## strontium magnesium zinc fluoride SrMgZnF6 in P312, +1% (0001) biaxial strain, out-of-plane dimension fixed
DFT-r2SCAN results
calculated min. direct gap: 6.103 eV

## In2Al5Sb6As in R3m, biaxially strained by -3% in the (0001) plane
PBEsol0 results
calculated min. direct gap: 1.330 eV

## ordered Mg0.4Cd0.6Se0.6Te0.4 in R3m, biaxially strained by -4.5% in the (10-10) plane
DFT-HSE06 results
calculated min. direct gap: 1.032 eV

## BaCu4Se3 in Cmcm, +3% biaxial strain in the (100) plane, other dimensions held
DFT-HSE06 results
calculated min. direct gap: 0.795 eV

## Cd6S5Te in R3
GW (G₀W₀@r2SCAN) results
calculated min. direct gap: 1.892 eV

## ordered InP0.4Sb0.6 in Imm2
CAM-B3LYP results
calculated min. direct gap: 2.580 eV

## CuNb13O33 in C2/m
DFT-PBEsol results
calculated min. direct gap: 1.200 eV

## Ge2H6O2S in Cmcm, -2.25% uniaxial strain along [010], other dimensions held
DD-r2SCANH results
calculated min. direct gap: 5.916 eV

## RbBrCl2 in R-3m
evGW@r2SCAN results
calculated min. direct gap: 6.538 eV

## CdIn2GeAs4 in I-42m
M08-HX results
calculated min. direct gap: 2.742 eV

## Cu2CdGeSe2Te2 in C2, biaxially strained by -2.4% in the (010) plane
DFT-HSE06 results
calculated min. direct gap: 0.809 eV
elastic strain energy: 6.644 meV/atom
mean in-plane stress σ∥ (positive = tensile): -1.604 GPa

## Sc2SnGeO5 in P3m1
DFT (LDA) results
remark: doubtful: the gap is so narrow that the bands may be crossed or inverted
calculated min. direct gap: 0.151 eV